Simulation summary

optB88-vdW//rev-vdW-DF2 run on elementary step MoCl5* → MoCl4* + Cl* on B-covered Mo(321) with 16.2 preadsorbed B atoms per nm², 1.11 nm² surface supercell (remark: the same calculation in rev-vdW-DF2 missed its lab check on clean surfaces' barriers; the search may have missed a lower arrangement of the layer) finished: E_TS − E(gas-phase reactant) = -3.96 eV